Calculated properties

PBEsol run on β-Si3N4, at a pressure of 6 GPa finished: conduction-band effective mass = 0.49 m_e [experiment: Si3N4 (amorphous): electron mass 0.5 m_e (film, approximate value)]
rev-vdW-DF2 run on Sn2Ge2Se3Te [Pm], +1.6% [010] uniaxial strain finished: conduction-band effective mass = 0.20 m_e
LDA run on Bi4S3Te3, 2D slab, +1% in-plane uniaxial strain perpendicular to the shortest lattice vector finished: conduction-band effective mass = 0.11 m_e
r²SCAN run on Ti2PbSrO6 [Imm2], +1.5% [001] uniaxial strain finished: conduction-band effective mass = 0.82 m_e
PBEsol run on PbZn3S4 [P3m1] finished: conduction-band effective mass = 0.64 m_e
GLLB-SC run on AlGa2N3 [P3m1], at a pressure of 12 GPa finished: conduction-band effective mass = 0.28 m_e
PBEsol run on HfZr3O8 [I-42m] finished: conduction-band effective mass = 0.79 m_e
vdW-DF-C09 run on CaAl2ZrO6 [R32] finished: conduction-band effective mass = 1.39 m_e
LDA run on WMoS3Se [Cm], +3% biaxial strain in the (100) plane (remark: doubtful: the gap is so narrow that the bands may be inverted) finished: conduction-band effective mass = 0.49 m_e
PBEsol run on Nb2ScYO8 [P2], biaxially strained by -1.5% in the (001) plane finished: conduction-band effective mass = 1.92 m_e
PBE run on BaSrHf2O6 [Fm-3m] finished: conduction-band effective mass = 0.48 m_e
PBE+D3(BJ) run on WSSe [Cm], +3% uniaxial strain along [010], other dimensions held finished: conduction-band effective mass = 0.50 m_e
PBEsol run on GeSi3O8 [P2/m], on the lattice of SnSi3O8 finished: conduction-band effective mass = 0.38 m_e
LDA run on La2O2Se [P-3m1], -2% uniaxial strain along [0001] (remark: doubtful) finished: conduction-band effective mass = 0.88 m_e
PBE run on Ti2AlLiO6 [P4/mmm] finished: conduction-band effective mass = 0.37 m_e
PBE run on TaGaSr2O6 [I4/m], biaxially strained by +1% in the (001) plane finished: conduction-band effective mass = 1.39 m_e
r²SCAN run on Hf2ZrS2Se4, sheet, +0.75% uniaxial strain in its plane, at right angles to a shortest lattice vector (remark: doubtful) finished: conduction-band effective mass = 0.43 m_e
RPBE run on Zn2SrPAs [P4mm] finished: conduction-band effective mass = 0.19 m_e
PBE run on Ti2SrGeO6 [P4/mmm] (remark: doubtful) finished: conduction-band effective mass = 0.59 m_e
LDA run on ZnCdSSe [P3m1] finished: conduction-band effective mass = 0.09 m_e
MS2 run on WTiLi2O6 [R3] (remark: doubtful) finished: conduction-band effective mass = 2.96 m_e
PBEsol run on InGaAlP3 [P3m1] finished: conduction-band effective mass = 0.19 m_e
rev-vdW-DF2 run on GeSb2Te4 [R3m] (remark: doubtful: the gap is so narrow that the bands may be inverted) finished: conduction-band effective mass = 0.12 m_e
LDA run on Hf2CaBaO6 [Fm-3m] finished: conduction-band effective mass = 0.46 m_e
rSCAN run on PtSn2TiSe8 [C2/m] (remark: doubtful: the gap is so narrow that the bands may be inverted) finished: conduction-band effective mass = 0.30 m_e
LDA run on GeO2 [P63/mmc] finished: conduction-band effective mass = 0.33 m_e
PBE run on HfGeSi4N8 [R3m] finished: conduction-band effective mass = 0.31 m_e
PBEsol run on GeCS4 [I-4] finished: conduction-band effective mass = 0.81 m_e
PBE run on YGaAlN3 [Imm2], on the lattice of InGaAlN3 finished: conduction-band effective mass = 0.43 m_e
PBE+D3 run on orthorhombic tridymite (SiO2) [C222_1], +1% [010] uniaxial strain finished: conduction-band effective mass = 0.56 m_e [experiment: SiO2 (amorphous): electron mass 0.5 m_e (film, tunnelling effective mass, thermally grown thin oxide, Fowler-Nordheim tunnelling)]
PBEsol run on AlNaTe2 [I4/mcm] finished: conduction-band effective mass = 0.28 m_e
PBEsol run on LaRbS2 [R-3m] finished: conduction-band effective mass = 0.64 m_e